compound & space group & system & theory & remark & result \\
\hline
single W adatom on Ru(0001) with Pd in a quarter of its top layer & - & - & r²SCAN+rVV10 & not checked against measurements; the added element's arrangement is assumed & hopping diffusion barrier in the easiest direction 1.763 eV \\
substitutional Sb at the Σ9 (221)[1-10] symmetric tilt grain boundary of fcc Cu & - & 1 Sb atom per 0.39 nm² of GB, loaded normal to the GB at 0 K, lateral dimensions fixed, 80-site bicrystal, minimum width 5.1 Å, GB spacing 12 Å, strain relative to the clean bicrystal length, tension positive & DFT-PBEsol & - & normal stress (at 0% strain) -4.4 GPa; normal stress (at 3% strain) 2.1 GPa; normal stress (at 6% strain) 6.8 GPa; normal stress (at 9% strain) 10.2 GPa; normal stress (at 12% strain) 12.8 GPa; normal stress (at 15% strain) 14.6 GPa \\
gas-phase ligand-exchange reaction Co(CH2CHCH2)(CO)3 + BCl3 → CoCl(CO)3 + BCl2CH2CHCH2 & - & - & ωB97M-V//ωB97X-D3(BJ) & not checked against measurements; part of the path wasn't followed, so the barrier may be higher & transition-state enthalpy at 298 K (relative to the separated reactants, singlet path, step 1 of 2) 63.6 kJ/mol \\
amorphous Ga-Zn-O with Ga:Zn = 1:5 & - & Zn atom (bonded to 4 O and 1 H; to 4 O without the defect; 2.23 Å from the defect) at an O vacancy holding one H (charge -1; as H on metal; the missing O was bonded to 2 Ga and 1 Zn; nearest metals Ga at 1.4 Å, Ga at 1.6 Å, Zn at 1.7 Å, Zn at 3.2 Å and Zn at 3.3 Å) & DFT-r2SCAN & such values missed their lab check; a learned potential made the glass; it may ionize in a larger cell; metals trap two of the electrons, and in HSE06 such forms are almost never as stable as charge +1 & quadrupole coupling C_Q of ⁶⁷Zn 18.5 MHz; field-gradient asymmetry η 0.28 \\
AlH(CH3)Cl(ads) on RuAl(110) with Al/Ru termination & - & - & r²SCAN+rVV10//rev-vdW-DF2 & the same calculation in rev-vdW-DF2 missed its lab check on binding energies; the slab's lower magnetic state isn't used & harmonic free energy of adsorption at 10 Pa (200 °C) -1.97 eV; harmonic free energy of adsorption at 10 Pa (300 °C) -1.71 eV; harmonic free energy of adsorption at 10 Pa (400 °C) -1.46 eV \\
one Si guest atom on free-standing monolayer h-BN containing a four-atom pore (one N site and its three neighbours) whose 6 rim atoms each bear one H & - & - & transition-state theory on r²SCAN+rVV10 & not checked against measurements; the atom probably desorbs more easily than it passes; assumes that the spin changes freely; rough, by a factor of ten or more; no tunnelling & log10 of the rate of crossing the barrier through the sheet in s⁻¹ (from where it lands, 25 °C) -9.8; log10 of the prefactor for crossing the barrier through the sheet in s⁻¹ (from where it lands, 25 °C) 11.8; log10 of the rate of crossing the barrier through the sheet in s⁻¹ (from where it lands, 400 °C) 2.3; log10 of the prefactor for crossing the barrier through the sheet in s⁻¹ (from where it lands, 400 °C) 11.9 \\
the reaction SiH3Cl* → SiH2Cl* + H* on Si-terminated tetragonal MoSi2(112) precovered with 1.8 C6H6 per nm² & - & 1.65 nm² cell & harmonic transition-state theory on RPBE//rev-vdW-DF2 & an adsorbed state may be short-lived; DFT didn't follow the whole path & log10 of the backward rate constant in s⁻¹ (300 °C, per site at unit coverages) 3.3 \\
reconstructed bare monoclinic HfO2(001) & - & one impact of a neutral 25 eV Ar atom, θ_i = 0°, b = 1.65 Å from O at −0.1 Å and 1.17 Å from O at −1.7 Å relative to the top, T_slab = 0 K & r²SCAN molecular dynamics & not checked against measurements; one trajectory, not a mean & exit angle of the reflected Ar (from the normal) 7 degrees; scattering angle of the reflected Ar (from its incident direction) 173 degrees \\
gaseous Mo(SiH2Br)Br3 & - & - & r²SCAN-D4//ωB97X-D3(BJ) & the singlet is spin-contaminated, so the true gap may be twice this & energy of the singlet relative to the triplet 37.2 kJ/mol \\
bare Mo(110) surface & - & band of the bend of NH bonded to C and two Mo (the 2nd highest in wavenumber of 3 such; one mode per cell) at the reacting site after the step aniline → NHPh* + H* (aniline dissociates at a bond to H), 1.1 nm² supercell & DFT-PBEsol & such values missed their lab check in r2SCAN+rVV10; the product may have lower forms & harmonic wavenumber 752 cm-1 \\
h-BN & P63/mmc & Mg on B's site next to N on B's site, at the measured lattice, charge +2, spin 1/2, about C1 symmetry, nucleus: N with 2 B at 1.43 Å and 1 Mg at 1.97 Å, with the most spin & DD-PBE0 on HSE06 geometries & - & isotropic ¹⁴N hyperfine coupling a 39.5 MHz; axial ¹⁴N hyperfine coupling b (A∥ = a + 2b) 33.7 MHz; quadrupole coupling eQVzz/h of ¹⁴N 4.18 MHz; net spin on the atom (in its Voronoi cell) 0.660 electrons \\
amorphous phase of Ta2O5 & - & reaction Ta-O + HCl → Ta-Cl + H-O of one molecule with one Ta-O bond, one bond chosen for a low-lying TS, d(Ta–O) = 2.01 Å, ∠Ta–O–Ta = 100° and 141° from this bond, 5 O on the attacked Ta, 3 Ta on the leaving O & transition-state theory on r²SCAN+rVV10 & not checked against measurements; a learned potential made the glass; the attacked bond doesn't fully break; no tunnelling or back reaction & log10 of the prefactor in s⁻¹ (including the zero-point term, 25 °C) 13.4; log10 of the prefactor in s⁻¹ (including the zero-point term, 400 °C) 12.8; log10 of the prefactor in s⁻¹ (including the zero-point term, 900 °C) 12.7 \\
amorphous SiO2 with 4.1 OH per nm² & - & band of the bend of OH bonded to Si (mixed with the Si-O stretch of OH bonded to Si; 3 modes per cell) at the reacting site after the step O-H* + O-HfCl3* → (O)2HfCl2* + HCl (earlier: HfCl4 binds at O-H and loses Cl as HCl), 1.5 nm² cell & r²SCAN+rVV10 & one small patch, and a learned potential made the glass; the product may have lower forms; less sure, as it couples to atoms that were held & share of the named motion in the band 63 % \\
GaF3(01-12) with one added GaF3 unit & - & ligand transfer F* + Hhfac → hfac* + HF, which hands hfac to the added Ga atom (originally bonded to 6 F), surface unit cell of 2.01 nm² & RPBE//r²SCAN+rVV10 & r2SCAN+rVV10 missed its lab check on barriers; a bond has opened before the start, over an unknown barrier; a lower path may exist; a surface atom is also pulled from its site; the barrier may be largely the molecule's release from another site & activation barrier (from the adsorbed state) -0.08 eV; transition-state energy (relative to the separated reactants) 0.66 eV; reverse barrier (from the adsorbed products) 0.73 eV \\
a-InGaZnO (In:Ga:Zn = 2:1:2) & - & Zn atom (bonded to 4 O; 2.87 Å from the defect) at interstitial H (charge -1; as H on metal; nearest metals In at 1.8 Å, In at 2.2 Å, Ga at 2.7 Å, Zn at 2.8 Å and Ga at 2.9 Å) & HSE06 on r²SCAN geometries & such values missed their lab check; a learned potential made the glass; usually not the lowest form at this charge & quadrupole coupling C_Q of ⁶⁷Zn 15.7 MHz \\
ordered Hf0.5Zr0.5O2 & Pc, No. 7 & W on the Hf site complexed with La on the Zr site (W_Hf–La_Zr), polar orthorhombic phase, Hf and Zr in alternate (001) planes, charge -1, spin 1, about C1 symmetry, nucleus: W with 7 O at 1.93 to 2.26 Å, part of the defect and with the most spin & DFT-HSE06 & transition-metal guests' couplings missed their lab check; much of the isotropic part may be the PAW potential's error; the PAW potential made test molecules' isotropic parts too large; the orbital term is left out, and may be large; the isotropic part lacks core polarization; in a test radical the isotropic part was over 25% off the all-electron value & principal ¹⁸³W hyperfine value (smallest in size) -160 MHz; principal ¹⁸³W hyperfine value (middle in size) -185 MHz; principal ¹⁸³W hyperfine value (largest in size) -192 MHz \\